CdZnS2 (No. 156), +0.75% [1-100] uniaxial strain by DFT-PBE => cell length a 4.028 Å, length of lattice vector c 6.620 Å, crystal density 4.343 g/cm^3, average nearest-neighbor distance ⟨d_NN⟩ 2.413 Å, smallest first-neighbour distance of sulfur 2.352 Å, longest S bond length in the first coordination shell 2.559 Å
Ru2Rh3Co3 (No. 156), biaxially strained by +3% in the (0001) plane by DFT-PBEsol => cell length a 2.714 Å, length of lattice vector c 16.36 Å, crystal density 10.94 g/cm^3, average nearest-neighbor distance ⟨d_NN⟩ 2.553 Å, smallest first-neighbour distance of cobalt 2.528 Å, longest Co bond length in the first coordination shell 2.714 Å
hexagonal FeSe (P63/mmc), -0.75% biaxial strain in the (0001) plane by DFT-PBE => cell length a 3.798 Å, length of lattice vector c 5.044 Å, crystal density 7.104 g/cm^3, average nearest-neighbor distance ⟨d_NN⟩ 2.526 Å, smallest first-neighbour distance of iron 2.522 Å, longest Fe bond length in the first coordination shell 2.530 Å; vs experiment: unstrained FeSe (beta, NiAs (B8) type, P63/mmc): a = 3.644, c = 5.97 Å (Se-excess solid solution range, X-ray diffraction); unstrained FeSe (hexagonal, P63/mmc): density 6.7 g/cm³ (298 K)
YTaO4 (P-4m2) by DFT-PBEsol => cell length a 3.548 Å, length of lattice vector c 5.339 Å, crystal density 8.251 g/cm^3, average nearest-neighbor distance ⟨d_NN⟩ 2.091 Å, smallest first-neighbour distance of oxygen 2.014 Å, longest O bond length in the first coordination shell 2.552 Å; vs experiment: YTaO4 (phase not stated): density 7.5 g/cm³ (Nb-activated phosphor)